Simulation summary

Ag3Au3Pt2 (Fmmm) was studied in DFT-r2SCAN (remark: doubtful: the cell and its end members may not have kept one structure), where its excess enthalpy over a mechanical mixture of Pm-3m PtAg3 and Pm-3m PtAu3 equals -44.31 meV/atom.